With GGA-PBEsol, we obtain for tetragonal MnCaSb2 (P4/nmm, No. 129) (+3% biaxial strain in the (001) plane) a cell volume per atom of 24.7 Å³/atom. Calculations on monoclinic Ag3K2Br5 (C2/m, No. 12) with SevenNet-l3i5+D3(BJ) (machine-learned potential) yield a cell volume per atom of 28.4 Å³/atom. Calculations on tetragonal ZnPd2Ag (P4/mmm, No. 123) (started as Cmmm) with r²SCAN yield a polycrystalline longitudinal elastic wave velocity vl of 4.246 km s⁻¹, a transverse elastic wave velocity in the polycrystal of 1.764 km s⁻¹ and a Debye temperature ΘD from the average sound velocity of 240.5 K. With r²SCAN, we obtain for tetragonal HgAg2GeS4 (I-42m, No. 121) a hole effective mass (harmonic mean over directions) of 0.266 m_e. With PET-MAD-S 1.6 (machine-learned potential), we obtain for rhombohedral Al5N3PAs (R3m, No. 160) a lowest zone-center optical phonon frequency (negative if imaginary) of 53.10 cm-1. Calculations on AlNb2C MAX phase (P6_3/mmc, No. 194) with GGA-PBEsol yield a cell volume per atom of 14.3 Å³/atom. With GGA-PBEsol, we obtain for hexagonal Sc3O (P6_3/mcm, No. 193) a cell volume per atom of 17.7 Å³/atom. Calculations on trigonal In2AuNi2 (P3m1, No. 156) (at 16 GPa) with r²SCAN+SOC yield a cell volume per atom of 15.2 Å³/atom. Calculations on MgNdNi2P2 (P-3m1) with HSE12s yield a DOS near EF (about ±0.2 eV) of 0.268 states/eV per atom, a degree of spin polarisation around EF of 2.95 % and a largest local magnetic moment (spin contribution) of 3.024 Bohr magnetons. With MACE-MPA-0 (machine-learned potential), we obtain for rhombohedral BiHfCa2O6 (R3, No. 146) (+3% uniaxial strain along [1-100]) a cell volume per atom of 14.6 Å³/atom. Calculations on trigonal NiSr2F6 (P-3m1, No. 164) with WC (remark: doubtful: it includes the strain energy of another functional's geometry) yield a heat of formation of -3.10 eV atom⁻¹. With GGA-PBEsol, we obtain for TlInS (C2/m) a DOS near EF (about ±0.2 eV) of 0.203 states/eV per atom. With DFT-LDA, we obtain for cubic FeMnTi2 (Pm-3m, No. 221) (remark: doubtful) a Hill-averaged shear modulus GH of 89.61 GPa, a VRH Young's modulus of 236.5 GPa, a highest zone-center phonon frequency of the computed cell of 367.6 cm-1, a magnetocrystalline anisotropy K per atom (K > 0 for an easy axis) of 0.000 meV atom⁻¹, a MAE per unit volume (positive for easy-axis anisotropy) of 0.000 MJ/m³ and a M_orb for the most magnetic atomic species of 0.008 Bohr magnetons. With DFT-LDA, we obtain for monoclinic FeSi (iron monosilicide) (P2_1/c, No. 14) a total magnetic moment per atom of 0.39 Bohr magnetons per atom. In experiments on FeSi (phase not stated), the saturation moment per atom is 0.1 μB (5 K, disordered alloy, per Fe atom, magnetisation measurements). With HSE06+D3(BJ), we obtain for orthorhombic CH3SiNO (Pnma, No. 62) (at 2 GPa) (remark: without LO-TO splitting) a maximum zone-center phonon frequency (no LO-TO splitting) of 2405 cm-1. With SCAN, we obtain for monoclinic NbVO4 (P2_1/m, No. 11) (+6.75% shear strain between [001] and [100]) a largest local magnetic moment (spin contribution) of 1.625 Bohr magnetons. With rev-vdW-DF2, we obtain for CaPbCl4 (C2/m) a lowest zone-center optical phonon frequency (negative if imaginary) of 34.01 cm-1. With MACE-MPA-0 (machine-learned potential), we obtain for tetragonal PdNiHf8 (P4/mmm, No. 123) (+1% uniaxial strain along [110]) a cell volume per atom of 20.2 Å³/atom. With optB86b-vdW, we obtain for hexagonal Co7Mo (P-6m2, No. 187) a cell volume per atom of 10.9 Å³/atom. Calculations on rhombohedral YbRbSe2 (R-3m, No. 166) (-1% biaxial strain in the (0001) plane) with r²SCAN (remark: doubtful: two programs disagree under PBEsol; 4f levels left out) yield a calculated E_gap of 2.32 eV. Calculations on orthorhombic PtRhMnTa (Pmmm, No. 47) (spins parallel) with r²SCAN yield a total magnetic moment per atom of 0.70 Bohr magnetons per atom. With r²SCAN, we obtain for hexagonal Pd2Ge (P6_3/mmc, No. 194) a cell volume per atom of 15.0 Å³/atom. With WC, we obtain for orthorhombic Co2V (Immm, No. 71) a total magnetic moment per atom of 0.41 Bohr magnetons per atom. Calculations on tetragonal Al5CoMn4 (P4/mmm, No. 123) (+1% biaxial strain in the (001) plane, other dimensions held) with PET-OMat-S (machine-learned potential) yield a total energy per atom referenced to zero strain of 2.871 meV atom⁻¹ and an average in-plane stress (tensile positive) of 3.498 GPa.